binary-encounter-Bethe (BEB) theory on Hartree-Fock orbitals with an ωB97M-V threshold predicts that gaseous SbH2(OiPr) (name: dihydrido(isopropoxo)antimony) (remark: this method missed its lab check) has a peak total electron-impact ionization cross section of 14.6 Å².

binary-encounter-Bethe (BEB) theory on G0W0 levels//ωB97X-D3(BJ) predicts that gaseous BCl2(NC4H8) (name: dichloro(pyrrolidino)borane) (remark: this method missed its lab check) has a peak total electron-impact ionization cross section of 21.3 Å².

binary-encounter-Bethe (BEB) theory on G0W0 levels//ωB97X-D3(BJ) gives gaseous InH2(SiMe3) (name: dihydrido(trimethylsilyl)indium) (remark: this method missed its lab check) a peak total electron-impact ionization cross section of 18.8 Å².

binary-encounter-Bethe (BEB) theory on G0W0 levels//ωB97X-D3(BJ) gives gaseous SiFBrI (name: bromofluoroiodosilyl radical) (remark: this method missed its lab check) a peak total electron-impact ionization cross section of 13.3 Å².

binary-encounter-Bethe (BEB) theory on G0W0 levels//ωB97X-D3(BJ) predicts that gaseous HfCl(NMe2)3 (name: chlorotris(dimethylamido)hafnium) (remark: not checked against measurements) has a peak total electron-impact ionization cross section of 34.4 Å² and an electron energy at the peak of the ionization cross section of 72 eV.

binary-encounter-Bethe (BEB) theory on G0W0 levels//ωB97X-D3(BJ) predicts that gaseous IrH2 (name: iridium dihydride) (remark: not checked against measurements) has a peak total electron-impact ionization cross section of 8.93 Å² and an electron energy at the peak of the ionization cross section of 64 eV.

binary-encounter-Bethe (BEB) theory on Hartree-Fock orbitals with an ωB97M-V threshold gives gaseous PbH2 (name: lead dihydride) (remark: this method missed its lab check; too low, as an outer core shell is left out) a peak total electron-impact ionization cross section of 5.87 Å².

binary-encounter-Bethe (BEB) theory on G0W0 levels//ωB97X-D3(BJ) predicts that gaseous AlH2F (name: fluorodihydridoaluminium) (remark: this method missed its lab check) has a peak total electron-impact ionization cross section of 4.64 Å².

binary-encounter-Bethe (BEB) theory on G0W0 levels//ωB97X-D3(BJ) predicts that gaseous HfF3Cl (name: chlorotrifluorohafnium) (remark: not checked against measurements) has a peak total electron-impact ionization cross section of 10.1 Å² and an electron energy at the peak of the ionization cross section of 96 eV.

binary-encounter-Bethe (BEB) theory on G0W0 levels//ωB97X-D3(BJ) gives gaseous AsH2(NEtMe) (name: (ethylmethylamino)arsine) (remark: this method missed its lab check) a peak total electron-impact ionization cross section of 16.3 Å².

binary-encounter-Bethe (BEB) theory on G0W0 levels//ωB97X-D3(BJ) predicts that gaseous RhCp(NCMe) (name: (acetonitrile)(cyclopentadienyl)rhodium) (remark: not checked against measurements) has a peak total electron-impact ionization cross section of 26.1 Å² and an electron energy at the peak of the ionization cross section of 74 eV.

binary-encounter-Bethe (BEB) theory on G0W0 levels//ωB97X-D3(BJ) gives gaseous ZrMeCl3 (name: trichloro(methyl)zirconium) (remark: not checked against measurements) a peak total electron-impact ionization cross section of 17.6 Å² and an electron energy at the peak of the ionization cross section of 70 eV.

binary-encounter-Bethe (BEB) theory on G0W0 levels//ωB97X-D3(BJ) predicts that gaseous WOI2 (name: diiodooxotungsten) (remark: not checked against measurements) has a peak total electron-impact ionization cross section of 17.2 Å² and an electron energy at the peak of the ionization cross section of 60 eV.

binary-encounter-Bethe (BEB) theory on G0W0 levels//ωB97X-D3(BJ) predicts that gaseous SnH2Me (name: dihydrido(methyl)tin) (remark: this method missed its lab check) has a peak total electron-impact ionization cross section of 8.73 Å².

binary-encounter-Bethe (BEB) theory on G0W0 levels//ωB97X-D3(BJ) gives gaseous ZnMe(dmae) (name: (2-dimethylaminoethoxo)(methyl)zinc) (remark: this method missed its lab check) a peak total electron-impact ionization cross section of 21.1 Å².

binary-encounter-Bethe (BEB) theory on Hartree-Fock orbitals with an ωB97M-V threshold gives gaseous IF4 (name: iodine tetrafluoride) (remark: this method missed its lab check) a peak total electron-impact ionization cross section of 7.17 Å².

binary-encounter-Bethe (BEB) theory on G0W0 levels//ωB97X-D3(BJ) gives gaseous SbCl3(OMe2) (name: trichloro(dimethyl ether)antimony) (remark: this method missed its lab check) a peak total electron-impact ionization cross section of 22.7 Å².

binary-encounter-Bethe (BEB) theory on G0W0 levels//ωB97X-D3(BJ) predicts that gaseous TiCl3I (name: trichloroiodotitanium) (remark: not checked against measurements) has a peak total electron-impact ionization cross section of 18.6 Å² and an electron energy at the peak of the ionization cross section of 66 eV.

binary-encounter-Bethe (BEB) theory on G0W0 levels//ωB97X-D3(BJ) predicts that gaseous InF(NH2) (name: amidofluoroindium) (remark: this method missed its lab check) has a peak total electron-impact ionization cross section of 8.39 Å².

binary-encounter-Bethe (BEB) theory on G0W0 levels//ωB97X-D3(BJ) predicts that gaseous RuH3 (name: ruthenium trihydride) (remark: not checked against measurements) has a peak total electron-impact ionization cross section of 8.27 Å² and an electron energy at the peak of the ionization cross section of 68 eV.

binary-encounter-Bethe (BEB) theory on Hartree-Fock orbitals with an ωB97M-V threshold gives gaseous BCl2(NHMe) (name: dichloro(methylamino)borane) (remark: this method missed its lab check) a peak total electron-impact ionization cross section of 12.5 Å².

binary-encounter-Bethe (BEB) theory on G0W0 levels//ωB97X-D3(BJ) predicts that gaseous Hf(NMe2)(OMe) (name: (dimethylamido)(methoxo)hafnium) (remark: not checked against measurements) has a peak total electron-impact ionization cross section of 19.7 Å² and an electron energy at the peak of the ionization cross section of 68 eV.

binary-encounter-Bethe (BEB) theory on G0W0 levels//ωB97X-D3(BJ) predicts that gaseous CH2Cl (name: chloromethyl radical) (remark: this method missed its lab check) has a peak total electron-impact ionization cross section of 6.29 Å².

binary-encounter-Bethe (BEB) theory on G0W0 levels//ωB97X-D3(BJ) predicts that gaseous SnCl2 (name: tin dichloride) (remark: this method missed its lab check) has a peak total electron-impact ionization cross section of 11.3 Å².